| Crystal | Space group | Case | Theory | Result |
|---|---|---|---|---|
| V2CrCo6Al3 | Immm, orthorhombic | - | DFT (PBEsol) | density of states within about 0.4 eV of the Fermi level 0.723 states/eV per atom; spin polarisation near the Fermi level 59.87 %; shear modulus (Hill average) 108.1 GPa; Young's modulus (Hill average) 277.8 GPa; highest zone-centre vibration of the computed cell 385.6 cm⁻¹; largest spin moment on one atom 1.971 μB |
| ordered Hf0.5Ti0.5Ni2 | F-43m, cubic | - | MS1 | density of states within about 0.4 eV of the Fermi level 0.956 states/eV per atom |
| ordered ScAgAl0.25In0.75 | Imm2, orthorhombic | - | OFR2 | density of states within about 0.4 eV of the Fermi level 0.675 states/eV per atom |
| Lu3Ni2O6 | I4/mmm | on the lattice of La3Ni2O6 | DFT (PBEsol) | density of states within about 0.4 eV of the Fermi level 0.392 states/eV per atom |
| ZnY2ScN | P4/mmm, tetragonal | - | DFT (PBEsol) | density of states within about 0.4 eV of the Fermi level 0.666 states/eV per atom; highest zone-centre vibration of the computed cell 509.9 cm⁻¹ |
| W3SnSe4Te4 | Pmm2, orthorhombic | - | HSE06 hybrid DFT | density of states within about 0.4 eV of the Fermi level 0.192 states/eV per atom |
| Ti5NbN6 | P-3m1, trigonal | - | HISS | density of states within about 0.4 eV of the Fermi level 0.323 states/eV per atom |
| TaNb7Pt4 | I4mm | - | DFT (PBEsol) | density of states within about 0.4 eV of the Fermi level 0.811 states/eV per atom; shear modulus (Hill average) 65.79 GPa; Young's modulus (Hill average) 179.3 GPa; highest zone-centre vibration of the computed cell 236.8 cm⁻¹; energy of mixing from Nb2Pt and Ta2Pt in the P4/nmm structure 4.446 meV/atom; Poisson's ratio (Hill average) 0.363 |